At the optPBE-vdW level, Sc3Ru2Si in P4/mmm (with the lattice vectors of Sc3Ru2Ga) shows a density of states N(E) averaged over approximately EF ± 0.2 eV of 0.439 states/eV per atom.

According to mBEEF, TiTa2Sb in Ama2 (remark: doubtful: the average over energy may be far from the value at the Fermi level itself, and can even change the other way) has a density of states N(E) averaged over approximately EF ± 0.2 eV of 1.029 states/eV per atom.

According to WC, ordered Ba0.5Sr0.5CuZn in P-3m1 (remark: doubtful) has a density of states N(E) averaged over approximately EF ± 0.2 eV of 0.598 states/eV per atom.

At the LDA level, Sr2CuZnO4 in P4/mmm (+2% biaxial strain in the (001) plane, other dimensions held) shows a density of states N(E) averaged over approximately EF ± 0.2 eV of 0.093 states/eV per atom.

According to optB86b-vdW, ordered AuBr1.5Cl0.5 in Pm has a density of states N(E) averaged over approximately EF ± 0.2 eV of 0.725 states/eV per atom.

At the LDA level, HfNi2Cu in I-4m2 shows a density of states N(E) averaged over approximately EF ± 0.2 eV of 0.260 states/eV per atom and a Fermi-surface average of vF of 6.031 10⁵ m/s.

At the LDA level, AuIn in Pm-3m shows a density of states N(E) averaged over approximately EF ± 0.2 eV of 0.418 states/eV per atom and a Fermi-surface average of vF of 11.06 10⁵ m/s.

According to HISS, Ru2Pt in Immm has a density of states N(E) averaged over approximately EF ± 0.2 eV of 0.546 states/eV per atom and a Fermi-surface average of vF of 6.565 10⁵ m/s.

According to HISS, C15 TaV2 in Fd-3m (-1% uniaxial deformation along [110]) has a density of states N(E) averaged over approximately EF ± 0.2 eV of 1.084 states/eV per atom, an E_strained − E_unstrained of -0.076 meV atom⁻¹ and a uniaxial normal stress (compression negative) of -0.189 GPa.

According to SCAN, Au4CuAl in Cmmm has a density of states N(E) averaged over approximately EF ± 0.2 eV of 0.298 states/eV per atom.

At the BEEF-vdW level, Pb2CGe in Fmm2 shows a density of states N(E) averaged over approximately EF ± 0.2 eV of 0.372 states/eV per atom and a Fermi-surface average of vF of 6.722 10⁵ m/s.

According to r²SCAN-L, Pd3CuGa2 in P4/mmm has a density of states N(E) averaged over approximately EF ± 0.2 eV of 0.387 states/eV per atom.

At the r2SCAN level, Pd3Zn in P-6m2 shows a density of states N(E) averaged over approximately EF ± 0.2 eV of 0.783 states/eV per atom, a Fermi-surface average of vF of 4.018 10⁵ m/s, an isotropically averaged Drude plasma energy of 6.018 eV, an in-plane Drude plasma frequency of 6.326 eV, a c-axis Drude plasma frequency of 5.349 eV and a product of resistivity and electron mean free path, averaged over directions of 9.367 10⁻¹⁶ Ω m².

At the r²SCAN+SOC level, Sc2ZrGa in P4/mmm shows a density of states N(E) averaged over approximately EF ± 0.2 eV of 0.868 states/eV per atom and a Fermi-surface average of vF of 2.977 10⁵ m/s.

At the LDA level, V2W2CN in I-4m2 (with the lattice vectors of Ti2W2CN) shows a density of states N(E) averaged over approximately EF ± 0.2 eV of 0.700 states/eV per atom.

According to r²SCAN+SOC, Ta3In in P4/mmm has a density of states N(E) averaged over approximately EF ± 0.2 eV of 0.563 states/eV per atom and a Fermi-surface average of vF of 3.622 10⁵ m/s.